Computed values

formula	system	method	remark	result
low-density amorphous InGaZnO4 (mass density 4.75 g/cm³) containing an H_i defect	realization no. 8 of the 168-atom cell	HSE06 (relaxed in HSE06) + transition-state theory with r2SCAN prefactors	a learned potential made the glass; the activation energy is too high, to judge by measurements	log10 of the diffusivity's Arrhenius prefactor in cm²/s (charge +1, 100 to 400 °C) -1.8
H interstitial in 2:1:1 (In:Ga:Zn) amorphous In-Ga-Zn oxide	realization no. 8 of the 171-atom cell	HSE06 + transition-state theory with r2SCAN prefactors	a learned potential made the glass; the activation energy is too high, to judge by measurements	log10 of the diffusivity's Arrhenius prefactor in cm²/s (charge +1, 100 to 400 °C) -2.0
H interstitial in an amorphous In-Zn mixed oxide (In:Zn = 5:1 by moles of metal)	realization no. 5 of the 174-atom cell	HSE06 (relaxed in HSE06) + transition-state theory with r2SCAN prefactors	a learned potential made the glass; the activation energy is too high, to judge by measurements	log10 of the diffusivity's Arrhenius prefactor in cm²/s (charge +1, 100 to 400 °C) -0.5
H interstitial in 2:1:3 (In:Ga:Zn) amorphous In-Ga-Zn oxide	realization no. 7 of the 162-atom cell	DD-PBE0 + transition-state theory with r2SCAN prefactors	a learned potential made the glass; the activation energy is too high, to judge by measurements	log10 of the diffusivity's Arrhenius prefactor in cm²/s (charge +1, 100 to 400 °C) -1.8
an O vacancy in amorphous In-Ga-Zn oxide (In:Ga:Zn = 1:4:1)	174-atom sample no. 5	HSE06 (relaxed in HSE06) + transition-state theory with r2SCAN prefactors	a learned potential made the glass; not checked against measurements	log10 of the diffusivity's Arrhenius prefactor in cm²/s (charge +2, 100 to 400 °C) -1.0
O-site vacancy in 2:1 In:Zn amorphous oxide (cation atomic ratio)	realization no. 8 of the 168-atom cell	HISS + transition-state theory with r2SCAN prefactors	a learned potential made the glass; not checked against measurements; corrected for the glass's own relaxation	log10 of the diffusivity's Arrhenius prefactor in cm²/s (charge +2, 100 to 400 °C) -0.6
O-site vacancy in 1:1 In:Ga amorphous oxide (cation atomic ratio)	realization no. 4 of the 180-atom cell	HISS + transition-state theory with r2SCAN prefactors	a learned potential made the glass; not checked against measurements; corrected for the glass's own relaxation	log10 of the diffusivity's Arrhenius prefactor in cm²/s (charge +2, 100 to 400 °C) 0.3